Simulation summary

DFT (PBE) predicts that Ga2Al3 in C2/m has a ΔH_f of 0.0 eV/atom.

SCAN gives ordered Mg₃Sb₀.₅As₁.₅ in R3̄m a ΔH_f of -0.5 eV/atom.

SevenNet-0 (machine-learned potential) predicts that ordered Mg₀.₄Cd₀.₂Hg₀.₄S₀.₄Te₀.₆ in Cm has a ΔH_f of -0.6 eV/atom.

DFT (PBE) gives Ga2ScN3 in Cm a ΔH_f of -0.8 eV/atom.

DFT (PBEsol) gives Ga2AlInO6 in R3 a ΔH_f of -2.1 eV/atom.

PET-MAD-S 1.6+D3(BJ) (machine-learned potential) gives ordered Cs₀.₅K₀.₅HF₂ in I422 a ΔH_f of -2.4 eV/atom.

DFT (PBE) gives C1 Hf5 N4 in I4/m a ΔH_f of -1.6 eV/atom.

WC gives La1 Lu1 Nb1 O8 Ta1 in P2 (remark: doubtful: it includes the strain energy of another functional's geometry) a ΔH_f of -3.2 eV/atom.

r2SCAN+D4 predicts that wurtzite CdTe (remark: doubtful: it includes the strain energy of another functional's geometry) has a ΔH_f of -0.5 eV/atom. As measured, CdTe (zincblende, F-43m) has a formation enthalpy of -22.1 kcal/mol.

DFT (PBEsol) gives Al4 Ga1 In1 N12 Sc6 in P1̄ a ΔH_f of -1.4 eV/atom.

SevenNet-0 (machine-learned potential) predicts that Ba1 O6 Sb1 Ta1 in P312 has a ΔH_f of -2.5 eV/atom.

MACE-MPA-0 (machine-learned potential) gives MgSnO3 in R32 a ΔH_f of -2.2 eV/atom.